| Crystal | Symmetry | System | Functional | Result |
|---|---|---|---|---|
| Pd3CuZn | Cmcm | (010) surface, 8.3 Å film | r²SCAN | surface energy 1.7 J/m² |
| RhAgTe4 | P2/m | - | PBEsol | D(E) averaged from about 0.4 eV below to about 0.4 eV above E_F 0.412 states/eV per atom |